Calculated properties

1. Ru substituting for Al at the Σ3 (112)[11̄0] symmetric tilt grain boundary in NiAl with the CsCl structure, lowest-energy site, one solute atom per 0.80 nm²: r2SCAN (remark: a lower, rearranged form isn't counted) shortest Ru-Al distance from the solute 2.41 Å, shortest Ru-Ni distance from the solute 2.54 Å, Bader charge of the Ru solute -1.29 e, Voronoi volume of the Ru solute 12.6 Å³